As substituting for Si at the Σ3 (112)[1-10] symmetric tilt grain boundary in fluorite CoSi2, substituting for Si 1.4 Å from the boundary plane, one solute atom per 1.04 nm² | DFT (r2SCAN) (remark: not checked against measurements) | segregation energy relative to a substitutional site in bulk CoSi2 (negative = favorable segregation): 0.03 eV